First-principles data

With r2SCAN+D3(BJ), we obtain for C8H6Te2 (space group P21/c) a mean distance from the Te site to its 2 nearest neighbours of 2.071 Å.
Calculations on CrHfN₆Zr₄ (space group C2/m) with r2SCAN yield a longitudinal speed of sound in a polycrystal of 6.404 km/s, a transverse speed of sound in a polycrystal of 3.692 km/s and an elastic Debye temperature of 520.1 K.
Calculations on AuNi₄Ti (space group F-43m) (at 7.5 GPa) with r2SCAN yield a calculated band gap of 0.00 eV.
Calculations on HfS₆SnZr (space group R-3) with HSE06+D3(BJ) yield a calculated band gap of 1.36 eV.
Calculations on CoCuSe₄Sn (space group Imma) with r2SCAN yield a calculated band gap of 0.28 eV.
With PBEsol, we obtain for NbV₄ (space group R-3m) a volume of 14.0 Å³/atom.
Calculations on CrN₄RuTi₂ (space group P3m1) with SevenNet-0 (machine-learned potential) yield a volume of 9.7 Å³/atom.
Calculations on BeSe₂ (space group C2/m) (at 2 GPa) with HSE06 (remark: doubtful) yield a calculated band gap of 0.00 eV.